Compound; System; Theory; Remark; Nuclear quadrupole coupling constant C_Q of ¹⁷O [MHz]
a-InGaZnO₄ (cooling rate 3 K/ps); "O atom (bonded to 1 In, 2 Ga and 1 Zn; 2.83 Å from the defect) at an O vacancy (charge +2; the missing O was bonded to 1 In, 1 Ga and 2 Zn; nearest metals Zn at 2.2 Å, In at 2.5 Å, Ga at 2.7 Å, Zn at 3.0 Å and In at 3.5 Å)"; LAK on r²SCAN geometries; "such values missed their lab check; a learned potential made the glass; includes a lasting rearrangement of the glass"; 2.95